Simulation summary

- Lu1 O6 Sb1 Ti1 (space group P312): r2SCAN computed band gap 3.3 eV
- niobium disulphide (space group R-3m), external pressure of 1 GPa: r²SCAN+D3(BJ) change in volume -2.208 %
- MgMnNi4Au2N2 (space group I4/mmm): HSE06 (remark: not the ground state; doubtful) transverse speed of sound in a polycrystal 2.652 km/s, elastic Debye temperature 384.3 K
- As4 Sb1 Sc5 (space group Immm): LDA density of states within about 0.2 eV of the Fermi level 0.161 states/eV per atom
- GaAl2As3 (space group C222): PET-OMAD-S (machine-learned potential) elastic Debye temperature 344.3 K
- Al3 Cu1 Ni1 Pt1 (space group P3m1): r2SCAN formation energy -0.7 eV/atom
- YLaNi4Ga2 (space group P-6m2): PBEsol (remark: without LO-TO splitting) highest zone-center phonon frequency 254 cm-1
- ScTiPtGa (space group P4mm): OFR2 volume 16 Å³/atom